DFT results

[DFT (r2SCAN)] Ba3Pt2Sb3 (11-21) surface [P-62m], slab: large: adsorption energy of OCH3 by r2SCAN = -0.95 eV